Computed values

As measured, FeGe2 (I4/mcm) has an ordered moment of 1 μB (for Fe, 4.2 K, approximate). When iron digermanide in No. 140 is calculated with PBE+D3, the spin moment per Fe atom is 1.34 Bohr magnetons.
When LiNiPO4 in Pnma is calculated with optB88-vdW, the formation energy is -2.04 eV atom⁻¹.